Within HSE06 ΔSCF on r2SCAN+rVV10 geometries, a surface Y atom (bonded to 5 O, and to O of the adsorbate; 1.5 Å below the adsorbate-free surface's top heavy atom; one of 2 alike) beside reacted acetic acid (split into C2H3O2 (on Y) and H (on O)) on OH-terminated bixbyite Y₂O₃(111) with a bridging OH density of 3.1 nm⁻² (adsorbed at a surface density of 0.52 × 10¹⁴ per cm²) (remark: its lab check passed, but had no case like this; other products may be lower; less sure for a transition metal in a compound) is found to have an yttrium 3d5/2 core-electron binding energy shift (ΔCEBE) from the same level in the substrate of 0.61 eV.